## orthorhombic ordered Cd0.25Hg0.75S0.25Te0.75 (space group #38)
Stillinger-Weber (force field) results
shear modulus (Hill average): 17.73 GPa
Young's modulus (Hill average): 47.22 GPa
Poisson's ratio (Hill average): 0.331
longitudinal speed of sound in a polycrystal: 3.066 km/s
transverse speed of sound in a polycrystal: 1.540 km/s
elastic Debye temperature: 163.1 K